Calculated properties

According to r2SCAN+rVV10 on r2SCAN geometries, the recoil ejection of SiH2 from the surface of bare p(2×2) buckled-dimer (100) surface of silicon modified by adding 10.2 hydrogen atoms per square nanometer (outward momentum normal to the surface imparted to the entire SiH<sub>2</sub> moiety, attached via 2 Si–Si bonds with its Si lying 1.27 Å beneath the topmost atom, 1.18 nm² simulation cell, 0 K) (remark: the same calculation in r2SCAN missed its lab check on differences between elements' cohesive energies) has a frozen-fragment dissociation energy for loss of neutral SiH<sub>2</sub> of 5.30 eV.